According to HISS, a (10-10)-oriented surface of hexagonal Nb2FeGa3 (space group P6_3/mmc, #194) (film thickness 8.7 Å) (remark: doubtful) has a maximum local spin moment of 2.782 μ_B.
At the hybrid DFT (HSE06) level, cubic CrFe4Ir (space group F-43m, #216) (remark: doubtful) shows a maximum local spin moment of 3.647 μ_B.
According to DFT (PBEsol), trigonal Si20C19Br (space group P3m1, #156) (remark: doubtful) has a maximum local spin moment of 0.015 μ_B.
At the DFT (PBEsol) level, NaSrVF6 (space group P312) shows a maximum local spin moment of 1.609 μ_B.
According to AM05, orthorhombic copper metagermanate (remark: not the ground state; doubtful: the moment doesn't fit the electron count, so bands are partly filled on this k-mesh) has a maximum local spin moment of 0.466 μ_B.
At the hybrid DFT (HSE06) level, a Ga dopant on a Mg site (site 2 of 2) in β-magnesium molybdate (doped with 25% gallium) (remark: doubtful: differences from other cells or methods may come from unequal k-meshes, smearings or other settings) shows a maximum local spin moment of 0.459 μ_B.
According to hybrid DFT (HSE06), Mg2Cu2HfSiO8 (space group C2/m) has a maximum local spin moment of 0.769 μ_B.
At the HISS level, orthorhombic ZrMoO4 (space group Cmmm, #65) shows a maximum local spin moment of 1.329 μ_B.
At the hybrid DFT (HSE06) level, a Mn dopant on a Li site (site 2 of 2) in tetragonal Li6CoO4 (space group P4_2/nmc, #137) (doped with 4.17% manganese) (remark: doubtful) shows a maximum local spin moment of 3.643 μ_B.
According to r2SCANh, rhombohedral caesium hexafluoroosmate(V) (space group R-3m, #166) has a maximum local spin moment of 2.338 μ_B and a median of the optical transition energies of 11.02 eV.
According to DFT (PBEsol), a Hf dopant on a Cu site in wurtzite-stannite MgCu2SiS4 (1-in-8 replacement) (remark: doubtful: differences from other cells or methods may come from unequal k-meshes, smearings or other settings) has a maximum local spin moment of 0.285 μ_B.
According to WC, K3FeO2 (space group P41212) has a maximum local spin moment of 2.731 μ_B.